At the r2SCAN+D3(BJ) level, ordered GaSe0.75S0.25 in #156 shows an enthalpy of formation of -0.7 eV/atom.

At the r²SCAN level, VRu3 in I4/mmm shows an enthalpy of formation of -0.1 eV/atom.

According to WC, Ni9In2GaN3 in #164 (remark: doubtful: it includes the strain energy of another functional's geometry) has an enthalpy of formation of -0.2 eV/atom.

According to vdW-DF-cx, Hf2CSb in P63/mmc has an enthalpy of formation of -0.8 eV/atom.

At the PET-OMat-S (machine-learned potential) level, ordered Mg0.4Zn0.6S0.8Se0.2 in #119 shows an enthalpy of formation of -1.0 eV/atom.

According to LDA, LaIrPb2 in #63 (remark: doubtful: it includes the strain energy of another functional's geometry) has an enthalpy of formation of -0.3 eV/atom.

According to PET-OMat-S (machine-learned potential), BaLa2Co in #166 has an enthalpy of formation of -0.1 eV/atom.

At the PET-OMat-S (machine-learned potential) level, Ca2LaAuTe4 in #10 shows an enthalpy of formation of -1.2 eV/atom.

At the MACE-MPA-0 (machine-learned potential) level, Na2InBiBr6 in #146 shows an enthalpy of formation of -1.2 eV/atom.

At the BEEF-vdW level, As2Se5 in C2/m (remark: doubtful: it includes the strain energy of another functional's geometry) shows an enthalpy of formation of 0.0 eV/atom.

At the HSE06 level, ordered YSc0.5Al0.5N2 in #65 shows an enthalpy of formation of -1.5 eV/atom.

At the RPA@r2SCAN level, TiV2C2 in #166 shows an enthalpy of formation of -0.7 eV/atom.